First-principles data

compound	case	method	remark	isotropic hyperfine constant a(²⁵Mg) [MHz]	dipolar hyperfine constant b(²⁵Mg) with A∥ = a + 2b [MHz]
alpha-quartz silica	silicon-site magnesium next to oxygen-site carbon, charge 0, spin 1, about C1 symmetry, nucleus: Mg with 4 O at 1.84 to 2.21 Å, part of the defect, 2.84 Å from the atom with the most spin	HSE06	the ground state is unsure; the isotropic part lacks core polarization	-1.39	-0.21